Computed values

crystal & case & method & remark & diagonal component of the surface stress tensor along the 5.09 Å cell edge (tension positive) [N/m] & surface stress component perpendicular to the 5.09 Å axis (positive in tension) [N/m] & shear surface stress abs(f12) (axis 1 along the 5.09 Å lattice vector) [N/m] \\
\hline
substrate-free HfO2 film 2 cation layers thick, cut parallel to the (001) plane of the monoclinic P21/c crystal & 2 F in place of one O, substitution density 2 per 26 Å² on each surface & r2SCAN+rVV10 & not checked against measurements & -0.47 & 1.03 & 0.18 \\